Computed values

According to r2SCAN+rVV10, h-boron nitride has a shear modulus of 101 GPa and a Young's modulus of 246 GPa. Measurements on BN (P63/mmc) find a Young's modulus of 85.91 GPa (hexagonal, ceramic, 296 K, hot-pressed, anisotropic, parallel direction). Measurements on BN (cubic, F-43m) find a shear modulus of 405 GPa (polycrystal, 298 K).
At the DFT (r2SCAN) level, Co2MnSi (space group Cmcm, #63) shows a shear modulus of 126 GPa and a Young's modulus of 320 GPa.
At the r2SCAN+rVV10 level, Pb5SnO8 (space group P2/m, #10) shows a shear modulus of 14 GPa and a Young's modulus of 38 GPa.
According to r2SCAN+U, Cu8Cd2Fe4Sc2Sb2O21 (space group P1, #1) has a shear modulus of 40 GPa and a Young's modulus of 109 GPa.